Computed values

The (001) surface of MnSi2 (I4/mmm) (3.7 Å film) was studied in r²SCAN, where its surface energy equals 1.74 J/m2.
the VNiGe (010) surface (No. 11) (film thickness 10.1 Å) was studied in HSEsol+SOC (remark: doubtful: it includes the strain energy of another functional's geometry), where its surface energy equals 2.48 J/m2.
Within LDA, the Sc₂Pd₃Sn₂ (112̄0) surface (No. 160) (film thickness 6.8 Å) (remark: doubtful: it includes the strain energy of another functional's geometry) is found to have a surface energy of 1.54 J/m2.
the LaIrNi₂ (112̄0) surface (No. 160) (film thickness 6.3 Å) was studied in r²SCAN, where its surface energy equals 1.72 J/m2.